formula & space group & functional & mixing enthalpy with respect to R-3m InSbTe2 and R-3m InAlTe2 [meV/atom] \\
\hline
In3AlSb2Te6 & C2/m & HSEsol & 11.13 \\